Computed values

formula & space group & system & method & remark & result \\
\hline
atom of cobalt in place of silicon at the coincidence boundary between Si-terminated (111) CoSi2 and Ta-terminated (0001) TaN of the WC structure type & - & antisite defect on an Si site 3.2 Å off the interface plane, 1 antisite per 0.86 nm², 7:12 surface-cell ratio, 10.9° in-plane rotation, TaN under -2.2% and -2.2% strain & r2SCAN meta-GGA & not checked against measurements; an idealized interface, with no sites tried inside the TaN; the antisite atom relaxes over 1 Å off that site & segregation energy relative to a substitutional site in bulk CoSi2 (negative = favorable segregation) 0.08 eV \\
two-atom system of uncharged Ca and Au in free space & - & lowest state found, referenced to the free atoms & scalar-relativistic CCSD(T) & not checked against measurements & interatomic potential energy U(r) at r = 1.8 Å 4.319 eV; interatomic potential energy U(r) at r = 2 Å 0.651 eV; interatomic potential energy U(r) at r = 2.2 Å -1.145 eV \\
gas-phase dissociation ZnMe(NC4H8)⁻ → Zn(NC4H8) + CH3⁻ & - & ligand: pyrrolidino & ωB97M-V//ωB97X-D3(BJ) & not checked against measurements; the ion is at best metastable & dissociation energy D_0 2.91 eV \\
gas-phase reaction AlHMe2 → AlMe + CH4 & - & - & transition-state theory on CCSD(T)//PBE0-D3(BJ) & not checked against measurements & decadic logarithm of k∞ in s⁻¹ at a temperature of 200 °C -20.7; decadic logarithm of k∞ in s⁻¹ at a temperature of 300 °C -14.7; decadic logarithm of k∞ in s⁻¹ at a temperature of 400 °C -10.5 \\
orthorhombic (Pca2_1) Hf0.5Zr0.5O2(001) ferroelectric capacitor with W(110) electrodes at zero bias & - & 8 cation planes, ordered cation sublattice, film's in-plane lattice imposed on bcc W, abrupt monodomain model, P taken from the cubic fluorite reference, top-interface N excess of 1/2 per topmost cation & r2SCAN+rVV10 & not checked against measurements & shift in the average of the top and bottom electron barriers on switching the polarization from down to up -0.13 eV; energy difference between polarization states (up minus down) -0.01 J m⁻²; top-contact voltage for zero energy difference between opposite polarizations, to linear order 0.01 V \\
pristine (010) facet of Pnma NiSi (smallest lattice constant b) & - & surface Ni atom (bonded to 4 Si, and to N of the adsorbate; level with the adsorbate-free surface's top heavy atom) beside reacted NF3 (split into N (on Ni and Si) and 3 × F (on Si)), at a coverage of 0.89/nm² & RPBE ΔSCF on r2SCAN+rVV10 geometries & its lab check passed, but had no case like this; the thin slab distorts; the surface is metastable, as it has a lower form; other products may be lower & Ni 2p3/2 binding energy shift relative to the substrate peak -0.98 eV \\
gas-phase silylation SiH(N(CH3)2)3 + SiH4 → CH3N(CH3)Si(N(CH3)2)(SiH3)N(CH3)CH3 + H2 & - & - & transition-state theory with Eckart tunneling on ωB97M-V//ωB97X-D3(BJ) & not checked against measurements & decadic logarithm of the reaction rate constant in cm³ per molecule per second at 100 °C in the high-pressure limit -53.6; decadic logarithm of the reaction rate constant in cm³ per molecule per second at 200 °C in the high-pressure limit -45.4; decadic logarithm of the reaction rate constant in cm³ per molecule per second at 300 °C in the high-pressure limit -39.9; decadic logarithm of the reaction rate constant in cm³ per molecule per second at 400 °C in the high-pressure limit -35.9 \\
hexagonal Pd2Ge & P-62m & r2SCAN structure & r2SCAN + Boltzmann transport with a constant mean free path & this method missed its lab check; the mean Hall coefficient's sign depends on the scattering that is assumed; the bands' parts of the mean Hall coefficient nearly cancel, so unequal scattering could change even its sign & low-field ordinary Hall constant at 295 K for a field applied along the a direction (positive if hole-like) 4.84 ×10⁻¹⁰ m³/C; low-field ordinary RH (295 K, H ∥ c) -2.85 ×10⁻¹⁰ m³/C; low-field ordinary Hall constant at 295 K, averaged over field directions (positive if hole-like) 2.27 ×10⁻¹⁰ m³/C \\
Ga1 In1 O4 Zn1 & P2/m & Ga-site Mn, ordered cations, spin moment of 4 μB in the 0 charge state and 5 μB in the -1 charge state & r2SCAN meta-GGA & one charge would lose its carrier to a band; such barriers missed their lab check, and real ones can be far lower & classical electron capture barrier at charge 0 from the configuration coordinate diagram 0.63 eV \\
hydroxylated monoclinic HfO2(-111), with 2.3 terminal OH and 2.3 bridging OH per nm² & - & Cl atom (in ClSi; bonded to Si, and to Hf of the surface) of reacted SiCl2 (split into ClSi (on Hf and O) and Cl (on Hf)), coverage 0.76 per nm² & r2SCAN+rVV10 & other products may be lower & d(Cl–Si) 2.18 angstrom; Cl(adsorbate)-Hf(surface) bond distance 2.90 angstrom; Δz above the uppermost heavy atom of the adsorbate-free surface 1.0 angstrom \\
4H-SiC & P63mc & O on C's site, 4H polytype, hexagonal (h) C site, neutral, O relaxed off the site, 1e20 defects/cm³ & r2SCAN + T-matrix and Boltzmann transport & this method missed its lab check; rough, as a distortion around the defect is nearly unstable & mean phonon-defect scattering rate at 2 THz (mass perturbation only) 0.0014 ns⁻¹; mean phonon-defect scattering rate at 3 THz (mass perturbation only) 0.0073 ns⁻¹; mean phonon-defect scattering rate at 4 THz (mass perturbation only) 0.024 ns⁻¹; mean phonon-defect scattering rate at 6 THz (mass perturbation only) 0.13 ns⁻¹; mean phonon-defect scattering rate at 8 THz (mass perturbation only) 0.69 ns⁻¹; mean phonon-defect scattering rate at 12 THz (mass perturbation only) 0.82 ns⁻¹ \\
Al-substituted Hf site in an a-HfO2 stack with TiN(001) electrodes on both sides and 5.2 more O per square nanometre & - & in the a-HfO2 dielectric, 9.4 Å from the terminating plane of the electrode at interface 2, first shell of 7 O, density per area 8.6×10¹³ cm⁻² & LAK & one site in one model; includes a wider rearrangement of the stack; not checked against measurements & E_f at the electrode Fermi level, relative to fcc Al and hcp Hf 2.74 eV \\
a free-standing (010) film of 6 cation layers cut from monoclinic (P21/c) ZrO2 & - & with 1 HF taken up on each face per 27 Å² cell & r2SCAN+rVV10 & not checked against measurements & mean surface M–(μ_2-F) bond distance 2.12 angstrom; average Bader charge of 2-fold coordinated surface F -0.76 e; mean surface M–(μ_2-O) bond distance 2.01 angstrom; average Bader charge of 2-fold coordinated surface O -1.23 e; mean surface M–(μ_3-O) bond distance 2.15 angstrom; average Bader charge of 3-fold coordinated surface O -1.32 e \\
a-In–Ga–Zn–O with cation ratio In:Ga:Zn = 2:3:1 & - & O atom (bonded to 3 In and 1 Zn; 2.71 Å from the defect) at an O vacancy holding one H (charge -1; as H on metal; the missing O was bonded to 2 In, 1 Ga and 1 Zn; nearest metals In at 1.5 Å, In at 1.8 Å, In at 2.6 Å, In at 2.8 Å and Ga at 3.4 Å) & r2SCAN meta-GGA & not checked against measurements; a learned potential made the glass; metals trap two of the electrons, and in HSE06 such forms are almost never as stable as charge +1; without the cell's charged background, about 0.2 eV higher per unit of positive charge; with the core hole its sign may differ & initial-state O 1s core-level shift (CLS) from the mean O binding energy in the defect-free film -0.39 eV; defect-induced initial-state shift in the O 1s binding energy of the same atom 0.21 eV \\
surface reaction CHCHCCCHO_ads → CCCHO_ads + C2H2_ads over Mo(321) & - & - & optB88-vdW//rev-vdW-DF2 & the same calculation in rev-vdW-DF2 missed its lab check & forward barrier Ea,fwd, referenced to the adsorbed reactant 0.62 eV \\
SiF2N(CH3)2_ads → SiFN(CH3)2_ads + F_ads on silicon-terminated TiSi2(111) with the C54 structure & - & - & rev-vdW-DF2 & this method missed its lab check & forward barrier Ea,fwd, referenced to the adsorbed reactant 0.85 eV \\
a-In–Ga–Zn–O with cation ratio In:Ga:Zn = 1:3:2 & - & Ga atom (bonded to 4 O; 2.51 Å from the defect) at interstitial H (charge -1; as a hydroxyl; nearest metals Ga at 2.4 Å, Ga at 2.5 Å, Ga at 2.5 Å, Ga at 2.7 Å and In at 3.3 Å) & HSE06 on r2SCAN geometries & such values missed their lab check; a learned potential made the glass; it may ionize in a larger cell; metals trap two of the electrons, and in HSE06 such forms are almost never as stable as charge +1 & ⁷¹Ga quadrupolar coupling constant C_Q -34.1 MHz \\
reaction cyclo[CH(SiH)CHCHCHCH]* → (Cp)* + SiH* on Si-terminated ZrSi2(021) (axes c < a < b) & - & - & harmonic transition-state theory on optB88-vdW//rev-vdW-DF2 & the same calculation in rev-vdW-DF2 missed its lab check on barriers & log10 k_fwd (s⁻¹) at 200 °C 11.0; log10 k_fwd (s⁻¹) at 300 °C 11.5; log10 k_fwd (s⁻¹) at 400 °C 12.0; base-10 logarithm of the per-site reverse rate constant in s⁻¹ at 300 °C and unit coverages 6.1 \\
monoclinic (P21/c) ZrO2 with La on 12.5% of the cation sites and Nb on 12.5% of the cation sites & - & stress-free, one quasi-random Zr24La4Nb4O64 cell & DFT-LDA & not checked against measurements & smallest pseudocubic lattice constant 5.127 angstrom; intermediate-length cell edge in the pseudocubic setting 5.238 angstrom; longest cell edge in the pseudocubic setting 5.248 angstrom \\
TaN(001)/a-SiO2/TaN(001) stack with 4.0 extra O atoms per nm² & - & O atom (bonded to 2 Si at 1.59 to 1.61 Å with an angle of 144°; 4.7 Å into the amorphous SiO2 from the electrode's outer plane) in a stack & LAK ΔSCF on r2SCAN geometries & atoms' shifts narrowly missed their lab check; one small model of the interface; the shift's zero is unsure by a few tenths of an eV & ΔEB(O 1s) relative to the a-SiO2 average taken 3–5.5 Å from the metal electrode -0.13 eV \\
WS2 (2H polytype, P63/mmc) containing 7.7×10²⁰ V atoms per cm³ on 4.17% of its W lattice sites & - & layered crystal in bulk form, neutral dopant superlattice, r2SCAN+rVV10 cell parameters of the undoped host, SOC excluded & TASK on r2SCAN+rVV10 geometries & the same calculation in HSE06 missed its lab check & computed ΔEg on doping (host-like band edges) -0.072 eV \\
a-In–Ga–Zn–O with cation ratio In:Ga:Zn = 3:1:1 & - & O atom (bonded to 4 In; 2.67 Å from the defect) at interstitial H (charge -1; as H on metal; nearest metals In at 1.9 Å, In at 2.1 Å, In at 2.9 Å, In at 3.2 Å and In at 3.7 Å) & LAK on r2SCAN geometries & such values missed their lab check; a learned potential made the glass; usually not the lowest form at this charge; includes a lasting rearrangement of the glass & nuclear quadrupole coupling constant C_Q of ¹⁷O -0.98 MHz \\
gas-phase reaction SiCl3(CH2CH2CH3) + Si(OCH3)(OSiH3)3 → SiCl2(OCH3)(CH2CH2CH3) + SiCl(OSiH3)3 & - & second reactant: a molecular model of a methoxy group; surface modeled: silica & transition-state theory with Eckart tunneling on r2SCAN-D4//ωB97X-D3(BJ) & not checked against measurements; part of the path wasn't followed, so the barrier may be higher & decadic logarithm of the reaction rate constant in cm³ per molecule per second at 100 °C in the high-pressure limit -33.5; decadic logarithm of the reaction rate constant in cm³ per molecule per second at 200 °C in the high-pressure limit -30.3; decadic logarithm of the reaction rate constant in cm³ per molecule per second at 300 °C in the high-pressure limit -28.1; decadic logarithm of the reaction rate constant in cm³ per molecule per second at 400 °C in the high-pressure limit -26.5 \\
amorphous SiO2 with 4.1 OH per nm² & - & reaction [C2H2N3]* + HfCp(NMe2)3 → NMe2* + [C2H2N3]Hf(C5H5)(NMe2)2 (HfCp(NMe2)3 = (cyclopentadienyl)tris(dimethylamido)hafnium) at a full inhibitor layer of 1,2,4-triazole (bound by triazole + OH* → C2H2N3* + H2O; 3.4 per nm²), less one molecule per cell,, 1.45 nm² cell & r2SCAN+rVV10 & an unconfirmed saddle; one patch of a glass that a learned potential made; the slab has a lower form & transition-state Hf-N distance of the reacting pairs, shorter of the two 2.19 angstrom; larger reactive Hf-N separation at the transition state 3.91 angstrom; transition-state N-Si distance of the reacting pairs, shorter of the two 1.77 angstrom; larger reactive N-Si separation at the transition state 2.63 angstrom \\